ωB97X-D3(BJ) run on gaseous FeO(OH)2⁻, sextet, anion of: dihydroxooxoiron finished: shortest Fe-O distance (center to ligand) = 1.697 Å, longest Fe-O distance (center to ligand) = 1.899 Å, smallest O-Fe-O angle = 116 degrees, largest O-Fe-O angle = 122 degrees
PBE0-D3(BJ) run on gaseous Fe(dmamp)3, dmamp: 1-dimethylamino-2-methyl-2-propoxo finished: shortest Fe-O distance (centre to ligand) = 1.828 Å, longest Fe-O distance (centre to ligand) = 1.885 Å, shortest Fe-N distance (centre to ligand) = 2.210 Å, longest Fe-N distance (centre to ligand) = 4.315 Å, intrinsic atomic orbital charge on the central Fe = 1.70 e, Bader charge on the central Fe = 1.80 e